{"formula": "the reaction Zr(N(CH3)2)2* + H* → Zr(N(CH3)2)* + HN(CH3)2* on Al-terminated D023-ZrAl3(110)", "xc": "optB88-vdW//rev-vdW-DF2", "remark": "the same calculation in rev-vdW-DF2 missed its lab check; the saddle is only one stage's, and another may be higher; DFT didn't follow the whole path", "activation barrier from the separately adsorbed reactants [eV]": 1.44}
{"formula": "Ni substituting for Al at the coincidence interface of NiAl(110) with N-terminated wurtzite AlN(000-1)", "case": "one antisite atom per 0.93 nm², matched at 8:11 surface cells, rotated by 12.4°, AlN strained by 3.7% and -2.7%", "xc": "r²SCAN", "remark": "not checked against measurements; an idealized interface, with no sites tried inside the AlN; the conductor would break within itself first", "free-surface segregation energy from a substitutional site in bulk NiAl (negative if bound) (antisite atom on the NiAl fracture surface) [eV]": -0.19}
{"formula": "Al/Ru-terminated RuAl(110) with C in a subsurface interstitial position", "case": "1.3 C/nm², most stable site at a depth of 2.15–4.3 Å", "xc": "rev-vdW-DF2", "remark": "this method missed its lab check on pure metals", "absorption energy (C taken from gaseous CH4 minus 2 H2, negative if exothermic) [eV]": 2.13, "energy relative to C on the surface [eV]": 0.93}
{"formula": "surface-hydroxylated (0001) α-Al2O3 (areal density of bridging OH = 15.3 nm⁻²)", "case": "C atom (in C2H5Ga; bonded to 3 H and C) of the adsorbed product of the step O-H* + O-GaEt2* → (O)2GaEt* + C2H6 (earlier: GaEt3 binds at O-H and loses Et as C2H6), at a coverage of 0.73/nm²", "xc": "r2SCAN ΔSCF on r2SCAN+rVV10 geometries", "remark": "not checked against measurements; the product may have lower forms", "core-level C 1s binding-energy shift (relative to C bonded to 3 H and C in gaseous GaEt3) [eV]": -0.86, "initial-state part of the C 1s shift (relative to C bonded to 3 H and C in gaseous GaEt3) [eV]": -0.10, "final-state (screening) part of the C 1s shift (relative to C bonded to 3 H and C in gaseous GaEt3) [eV]": -0.76}
{"formula": "the reactant complex of the gas-phase ligand exchange Rh(CH2CHCH2)(CO)2 + In(CH3)3 → Rh(CH3)(CO)2 + In(CH2CHCH2)(CH3)2", "case": "singlet", "xc": "ωB97X-D3(BJ)", "Rh-C distance (bond that the reaction breaks) [Å]": 2.16, "Rh-C Mayer bond order (bond that the reaction breaks)": 1.67, "In-C distance (bond that the reaction breaks) [Å]": 2.17, "In-C Mayer bond order (bond that the reaction breaks)": 1.04, "Rh-C distance (bond that the reaction forms) [Å]": 3.74, "Rh-C Mayer bond order (bond that the reaction forms)": 0.00}
{"formula": "amorphous In-Zn oxide (In:Zn = 1:2)", "case": "In atom (bonded to 6 O; to 5 O without the defect; 3.39 Å from the defect) at interstitial H (charge -1; as H on metal; nearest metals Zn at 1.8 Å, In at 2.0 Å, In at 2.1 Å, Zn at 2.9 Å and Zn at 2.9 Å)", "xc": "r²SCAN", "remark": "not checked against measurements; a learned potential made the glass; usually not the lowest form at this charge; includes a lasting rearrangement of the glass; without the cell's charged background, about 0.2 eV higher per unit of positive charge; with the core hole its sign may differ", "initial-state In 1s binding-energy shift (relative to its element's mean in the defect-free film) [eV]": -0.29, "initial-state In 1s binding-energy shift (relative to the same atom without the defect) [eV]": -0.38}
{"formula": "H3PO4-promoted Si–O bond cleavage by water in the aluminum silicate cluster Si(OH)3-OAl(OH)2(H2O) in aqueous solution", "case": "3 additional explicit water molecules, 1 M etchant, associative mechanism", "xc": "ωB97M-V/C-PCM//B3LYP-D4", "remark": "this method missed its lab check; the change with temperature is unreliable; the metal has fewer neighbors than in many solids, so may react far more easily than its film; the metal may hold too few waters; forms with a further bridge, which can be much lower, were left out", "log10 of the Eyring rate per bond in s⁻¹ (80 °C, 1 mol/L of etchant)": -0.3}
{"formula": "polar Pca2₁ phase of Hf0.5Zr0.5O2 with 12.5 cat.% Ti", "case": "(001)-oriented film at 0% biaxial strain, single Hf14Zr14Ti4O64 special quasirandom structure, lowest unconstrained polarization-switching path found for 32 formula units", "xc": "r²SCAN", "remark": "not checked against measurements", "switching barrier [meV per formula unit]": 26.1}
{"formula": "amorphous oxide of In and Zn in the atomic ratio 2:1", "case": "In atom (neighbours O at 2.05, 2.14, 2.15 and 2.22 Å; nearest metal Zn at 2.91 Å; 2.17 Å from the defect) with the most spin in its sphere at an O vacancy with one H 3.1 Å away (charge 0; as H on metal; the missing O was bonded to 3 In and 1 Zn; the metals nearest to the vacant site are In at 1.8 Å, In at 2.2 Å, In at 2.2 Å, In at 3.4 Å and In at 3.5 Å)", "xc": "HSE06 on r2SCAN geometries", "remark": "a learned potential made the glass; the structure isn't a minimum in HSE06; this form is never the stable one in HSE06", "net s spin on the atom (in its PAW sphere) [electrons]": 0.039, "net p spin on the atom (in its PAW sphere) [electrons]": 0.066, "net d spin on the atom (in its PAW sphere) [electrons]": 0.011}
{"formula": "alpha-cristobalite SiO2 (101) surface, single silanol coverage 4.9 /nm²", "case": "reaction O-SiH2(NEt2)* + O3 → O-SiH(NEt2)(OOOH)* (oxidant's insertion; following O-H* + SiH2(NEt2)2 → O-SiH2(NEt2)* + HNEt2; the grafted Si is bonded to one O of the surface), lateral cell area of 1.63 nm²", "xc": "rev-vdW-DF2//r2SCAN+rVV10", "remark": "not checked against measurements; a lower path may exist; one determinant describes ozone poorly", "activation barrier (from the adsorbed state) [eV]": 0.42, "transition-state energy (relative to the separated reactants) [eV]": -0.07, "reverse barrier [eV]": 3.20}
{"formula": "cleavage of iodine from surface-bound AlI4, with AlI3 and I both staying adsorbed, on Al3Ti(110) terminated by aluminum", "xc": "harmonic transition-state theory on rev-vdW-DF2", "remark": "this method missed its lab check on barriers; a pose with a barely broken bond is lower", "log10 of the forward rate constant in s⁻¹ (200 °C)": 7.2, "log10 of the forward rate constant in s⁻¹ (300 °C)": 8.1, "log10 of the forward rate constant in s⁻¹ (400 °C)": 8.7}
{"formula": "oxygen interstitial (O_i) in amorphous In-Ga oxide with In:Ga = 1:5", "case": "charge -2, as an oxide ion, with O bonded to Ga at 1.83 Å, Ga at 1.88 Å, In at 2.10 Å", "xc": "r²SCAN", "remark": "a learned potential made the glass", "highest harmonic wavenumber of the defect's atoms, with the host held [cm-1]": 716, "Bader charge of that O [e]": -1.29}
{"formula": "H atom on the Al-terminated θ-CuAl2(001) surface precovered with 8.2 N/nm²", "case": "lateral cell area: 1.46 nm²", "xc": "rev-vdW-DF2", "remark": "this method missed its lab check on clean surfaces; the surface itself rearranges; the layer rearranges into a lower form than its reference; the search may have missed a lower arrangement of the layer; may include a further rebuilding of the surface", "formation energy (against H2(g)) [eV]": -0.16, "change in adsorption energy from the clean surface (positive if weaker) [eV]": -0.07}
{"formula": "amorphous sp²-bonded BN", "case": "reaction B-N + HBr → B-Br + H-N of one molecule with one B-N bond, at one 1.44 Å bond picked as typical, with the attacked B bonded to 3 N, and the leaving N to 3 B at angles of 110° and 119° to the bond", "xc": "transition-state theory on r2SCAN+rVV10", "remark": "not checked against measurements; the glass is a bond-switching model; the highest of 3 saddles; no tunnelling or back reaction", "log10 of the prefactor in s⁻¹ (including the zero-point term, 900 °C)": 12.4}
{"formula": "Ti(OiPr)4 adsorbed on Si0.5Ge0.5(100)-(2×1), with one Cl on each dimer atom", "case": "coverage 0.41 per nm², intact", "xc": "r2SCAN+rVV10", "remark": "not checked against measurements; one random arrangement of the alloy; at best metastable, as a reacted form is lower in r2SCAN+rVV10", "adsorption energy (negative if bound) [eV]": -0.78}
{"formula": "H adatom on Rh(211) at an hfac precoverage of 1.7×10¹⁴ cm⁻²", "case": "1.78 nm² cell, hfac: hexafluoroacetylacetonate", "xc": "r2SCAN+rVV10//rev-vdW-DF2", "remark": "the same calculation in rev-vdW-DF2 missed its lab check on clean surfaces; the layer has a lower arrangement that the search missed; the search may have missed a lower arrangement of the layer; the slab's lower magnetic state isn't used; the clean surface's cell may differ in width", "change in adsorption energy from the clean surface (positive if weaker) [eV]": 0.03}
{"formula": "bare (110)-oriented copper surface", "case": "ordered monolayer of the phosphonic acid C4H11O3P (R-PO(OH)2 → RPO3H* + ½ H2, R = butyl)", "xc": "r2SCAN+rVV10 on rev-vdW-DF2 geometries", "remark": "this kind of calculation missed its lab check", "packing density with the lowest energy per molecule (out of 3.19, 3.72 and 4.46) [molecules/nm²]": 4.46}
{"formula": "2H-WSe2", "sg": "P63/mmc", "case": "O on Se's site next to P on Se's site, 2H polytype, at the measured lattice, charge -1, C3v symmetry, atom: the defect's P, with 3 W and 1 O as neighbours", "xc": "r²SCAN", "on-site force constant (stiffest axis, with all other atoms held) [eV/Å²]": 18.0, "on-site force constant (middle axis, with all other atoms held) [eV/Å²]": 11.1, "on-site force constant (softest axis, with all other atoms held) [eV/Å²]": 10.9}
{"formula": "the gas-phase ligand exchange Ti(CH3)CpCl2 + Al(CH3)3 → Ti(CH3)2CpCl + Al(CH3)2Cl", "xc": "ωB97X-D3(BJ)", "transition-state entropy at 298 K and 1 bar (relative to the separated reactants, singlet path, step 1 of 2) [J/(mol K)]": -206.7, "zero-point contribution to the transition-state enthalpy (relative to the separated reactants, singlet path, step 1 of 2) [kJ/mol]": 9.5}
{"formula": "bare monoclinic ZrO2(-111)", "case": "ordered monolayer of the phosphonic acid C11H23O3P (R-PO(OH)2 → RPO3H* + H*, R = undec-10-enyl, H* on a surface anion), 2.25 molecules per nm², 1 per cell", "xc": "rev-vdW-DF2", "remark": "not checked against measurements; protons moved, so the layer isn't quite the equation's product", "reaction energy per molecule (from the uncoated surface and the gas, negative if favourable) [eV]": -4.08, "reaction energy per area (from the uncoated surface and the gas, negative if favourable) [eV/nm²]": -9.2}
{"formula": "vitreous Y2O3", "case": "reaction Y-O + NH3 → Y-NH2 + H-O of one molecule with one Y-O bond, a single bond of length 2.12 Å selected for low TS energy, target Y bound to 5 O, departing O bound to 4 Y at 96°, 98° and 160° from the bond", "xc": "rev-vdW-DF2 on r2SCAN+rVV10 geometries", "remark": "barely checked against measurements; a learned potential made the glass; other bonds change too; probably about 0.2 eV too low, to judge by coupled cluster on molecules; the search is unsure in glasses with a metal; next to no barrier is left with zero-point energy; the attacked bond doesn't fully break", "activation barrier (from the molecule's lowest state beside the bond) [eV]": 0.12}
{"formula": "low-density amorphous InGaZnO4 (5.53 g/cm³)", "case": "O atom (neighbours Ga at 1.88 Å (which has 4 O), In at 2.04 Å (4 O), In at 2.07 Å (5 O); 2.35 Å from the defect) at an O vacancy (charge +2; the missing O was bonded to 2 In and 1 Ga; nearest metals In at 2.1 Å, In at 2.5 Å, Ga at 2.6 Å, Ga at 3.2 Å and Zn at 3.6 Å), spectrum broadened by 1 eV, photon energies calibrated using the experimental ZnO peak", "xc": "LAK with a full core hole on r2SCAN geometries", "remark": "such values missed their lab check; a learned potential made the glass; includes a lasting rearrangement of the glass", "peak energy of the O K-edge absorption (5th of 5 peaks) [eV]": 544.6}
{"formula": "Ni2Al3", "sg": "P-3m1, No. 164", "case": "D5_13, tensile loading in the [2-1-10] direction under uniaxial stress", "xc": "GGA-PBEsol", "remark": "not checked against measurements; in r2SCAN an instability sets in before the peak", "engineering tensile strain at the peak stress [%]": 22.5}
{"formula": "rock-salt magnesium oxide", "case": "Na–Na defect pair (Na_{Mg}–Na_{Mg}), most stable configuration of each charge state", "xc": "r²SCAN", "remark": "the pair may not be bound; not checked against measurements", "lowest principal value of the elastic dipole (positive if it expands the crystal) (charge -2, Fermi level at the valence band top) [eV]": 11.9, "middle principal value of the elastic dipole (positive if it expands the crystal) (charge -2, Fermi level at the valence band top) [eV]": 12.5, "highest principal value of the elastic dipole (positive if it expands the crystal) (charge -2, Fermi level at the valence band top) [eV]": 13.9}